AlCoIrHf (F-43m, no. 216) was studied in DFT-HSE06, where its DOS within ~0.2 eV of EF equals 0.196 states/eV per atom, its spin polarization around the Fermi energy equals 99.99 %, its polycrystalline shear modulus in the Voigt-Reuss-Hill approximation equals 96.50 GPa, its Hill Young's modulus EH equals 247.3 GPa, its C11 equals 282.9 GPa and its C12 equals 141.5 GPa.
Within DFT-HSE06, Ca2BeSbBi (Cmc21) is found to have a calculated direct gap Eg,dir of 1.145 eV.
Ga6Se5S (P3m1, no. 156) ([1-100] axis strained uniaxially by +1.6%) was studied in r²SCAN+D3(BJ) (remark: without LO-TO splitting), where its highest phonon wavenumber at q = 0 (without LO–TO splitting) equals 327 1/cm.
Within DFT-r2SCAN, Ti3NbRu (R3m) is found to have a DOS within ~0.4 eV of EF of 1.014 states/eV per atom, a maximum zone-centre phonon frequency ω_max of the modelled cell of 251.4 1/cm and a Ti4Ru–Nb4Ru mixing energy (R-3m endmembers as reference) of 3.017 meV/atom.